compound; space group; system; functional; remark; result
rutile titanium dioxide; P4_2/mnm; Tc_Ti center, charge -1, spin 1, about D2h symmetry, nucleus: Ti with 6 O at 1.92 to 1.98 Å, 3.6 Å from the atom with the most spin, mean of 4 alike; HSE06; "hardly checked against measurements for such a metal; much of the isotropic part may be the PAW potential's error; the orbital term is left out, and may be large"; isotropic HFCC of titanium-47 0.34 MHz
monoclinic zirconium dioxide; -; Hf_Zr-Ti_Zr associate, charge -2, spin 1, about C1 symmetry, nucleus: Ti with 7 O at 2.15 to 2.34 Å, part of the defect and with the most spin; HSE06; "transition-metal guests' couplings missed their lab check; much of the isotropic part may be the PAW potential's error; the orbital term is left out, and may be large"; isotropic HFCC of titanium-47 39.8 MHz
tetragonal SrTiO3; I4/mcm; Co on Ti's site, charge -1, spin 2, about C1 symmetry, nucleus: Ti with 6 O at 1.87 to 2.04 Å, 3.88 Å from the atom with the most spin; r2SCAN on HSE06 geometries; "hardly checked against measurements for such a metal; the ground state is unsure; some of the distortion may be the host's own; in a test radical the isotropic part was over 25% off the all-electron value"; "isotropic HFCC of titanium-47 -1.90 MHz; dipolar hyperfine constant T for ⁴⁷Ti (A∥ = a_iso + 2T) -0.31 MHz"